Calculated properties

* RhHgTl3 [C2/m]: PBEsol with the coupling to phonons electronic heat capacity coefficient γ_el 8.32 mJ/(mol K²)
* HoCd2 [P6/mmm]: PBEsol with the coupling to phonons electronic heat capacity coefficient γ_el 6.55 mJ/(mol K²)
* Hf2GaC [P6_3/mmc]: PBEsol with the coupling to phonons electronic heat capacity coefficient γ_el 3.23 mJ/(mol K²)
* TiVC2 [R-3m]: PBEsol with the coupling to phonons electronic heat capacity coefficient γ_el 5.29 mJ/(mol K²)